Simulation summary

At the r2SCAN+rVV10 level, trigonal BaSrPt2As2 (space group P-3m1, trigonal) shows a unscreened plasma energy of free electrons of 4.60 eV, a least unscreened plasma energy over polarisations of 1.30 eV, a lowest plasmon of 3.20 eV, a width of clear window above plasmon of 0.00 eV, a plasmonic quality −ε1/ε2 at 633 nm of 0.64 and a sunlight absorbed by an opaque piece of 50 %.

According to r2SCAN, orthorhombic Ti6TaNb2 (space group Ibam, orthorhombic) has a unscreened plasma energy of free electrons of 2.17 eV, a least unscreened plasma energy over polarisations of 2.11 eV, a lowest plasmon of 10.39 eV, a sunlight absorbed by an opaque piece of 39 %, a daylight through a 10 nm film of 14 % and a width of hyperbolic range of 0.00 eV.

According to r2SCAN, rhombohedral La2YMg9 (space group R-3m, rhombohedral) has a unscreened plasma energy of free electrons of 3.31 eV, a least unscreened plasma energy over polarisations of 3.24 eV, a lowest plasmon of 10.64 eV, a plasmonic quality −ε1/ε2 at 633 nm of 0.57, a sunlight absorbed by an opaque piece of 33 % and a daylight through a 10 nm film of 27 %.

According to r2SCAN, monoclinic Y6CO5 (space group C2/m, monoclinic) has a unscreened plasma energy of free electrons of 5.48 eV, a least unscreened plasma energy over polarisations of 5.33 eV, a lowest plasmon of 2.80 eV, a width of clear window above plasmon of 0.09 eV, a plasmonic quality −ε1/ε2 at 633 nm of 5.3 and a sunlight absorbed by an opaque piece of 22 %.

According to r2SCAN, cubic Ti2MoPt (space group Fm-3m, cubic) has a unscreened plasma energy of free electrons of 3.38 eV, a lowest plasmon of 13.47 eV, a sunlight absorbed by an opaque piece of 38 %, a daylight through a 10 nm film of 8 % and a mean interband ε2 from 800 to 2500 nm of 44.

According to r2SCAN, monoclinic Ca2Ni2P (space group C2/c, monoclinic) has a unscreened plasma energy of free electrons of 2.55 eV, a least unscreened plasma energy over polarisations of 1.29 eV, a lowest plasmon of 13.61 eV, a sunlight absorbed by an opaque piece of 50 %, a daylight through a 10 nm film of 33 % and a width of hyperbolic range of 0.05 eV.

According to r2SCAN, orthorhombic Ca3Ag2Ga9 (space group Immm, orthorhombic) has a unscreened plasma energy of free electrons of 3.60 eV, a least unscreened plasma energy over polarisations of 2.78 eV, a lowest plasmon of 13.40 eV, a plasmonic quality −ε1/ε2 at 633 nm of 0.12, a sunlight absorbed by an opaque piece of 38 % and a daylight through a 10 nm film of 14 %.

At the r2SCAN level, tetragonal TiZn2In (space group P4/mmm, tetragonal) shows a unscreened plasma energy of free electrons of 4.46 eV, a least unscreened plasma energy over polarisations of 4.40 eV, a lowest plasmon of 13.44 eV, a sunlight absorbed by an opaque piece of 50 %, a daylight through a 10 nm film of 26 % and a width of hyperbolic range of 0.00 eV.

At the r2SCAN level, orthorhombic Ba2NiSn3 (space group Fmmm, orthorhombic) shows a unscreened plasma energy of free electrons of 2.57 eV, a least unscreened plasma energy over polarisations of 1.37 eV, a lowest plasmon of 10.41 eV, a sunlight absorbed by an opaque piece of 56 %, a daylight through a 10 nm film of 37 % and a width of hyperbolic range of 0.00 eV.

According to r2SCAN, monoclinic IrPd3B2 (space group C2/m, monoclinic) has a unscreened plasma energy of free electrons of 4.07 eV, a least unscreened plasma energy over polarisations of 3.56 eV, a plasmonic quality −ε1/ε2 at 633 nm of 0.05, a sunlight absorbed by an opaque piece of 42 %, a daylight through a 10 nm film of 26 % and a width of hyperbolic range of 0.00 eV.

At the r2SCAN level, tetragonal ScFe2B2C (space group I4/mmm, tetragonal) shows a unscreened plasma energy of free electrons of 3.49 eV, a least unscreened plasma energy over polarisations of 2.34 eV, a lowest plasmon of 20.34 eV, a plasmonic quality −ε1/ε2 at 633 nm of 0.08, a sunlight absorbed by an opaque piece of 42 % and a daylight through a 10 nm film of 24 %.

At the r2SCAN level, WIr8 (space group I4/mmm) shows a unscreened plasma energy of free electrons of 5.83 eV, a least unscreened plasma energy over polarisations of 5.60 eV, a lowest plasmon of 13.99 eV, a plasmonic quality −ε1/ε2 at 633 nm of 0.15, a sunlight absorbed by an opaque piece of 26 % and a daylight through a 10 nm film of 8 %.

At the r2SCAN level, TaPd6Cu (space group P4/mmm) shows a unscreened plasma energy of free electrons of 4.39 eV, a least unscreened plasma energy over polarisations of 3.37 eV, a lowest plasmon of 22.17 eV, a sunlight absorbed by an opaque piece of 39 %, a daylight through a 10 nm film of 11 % and a width of hyperbolic range of 0.00 eV.

According to r2SCAN, trigonal SrAlSi2 (space group P-3m1, trigonal) has a unscreened plasma energy of free electrons of 2.35 eV, a least unscreened plasma energy over polarisations of 1.67 eV, a lowest plasmon of 13.75 eV, a sunlight absorbed by an opaque piece of 60 %, a daylight through a 10 nm film of 32 % and a width of hyperbolic range of 0.10 eV.

According to r2SCAN, tetragonal BaNi2SnSb (space group P4/nmm, tetragonal) has a unscreened plasma energy of free electrons of 4.12 eV, a least unscreened plasma energy over polarisations of 3.28 eV, a lowest plasmon of 12.22 eV, a plasmonic quality −ε1/ε2 at 633 nm of 0.36, a sunlight absorbed by an opaque piece of 46 % and a daylight through a 10 nm film of 49 %.

At the r2SCAN level, orthorhombic Sc5PdPt2 (space group Pbam, orthorhombic) shows a unscreened plasma energy of free electrons of 2.47 eV, a least unscreened plasma energy over polarisations of 2.15 eV, a lowest plasmon of 12.00 eV, a plasmonic quality −ε1/ε2 at 633 nm of 0.19, a sunlight absorbed by an opaque piece of 46 % and a daylight through a 10 nm film of 37 %.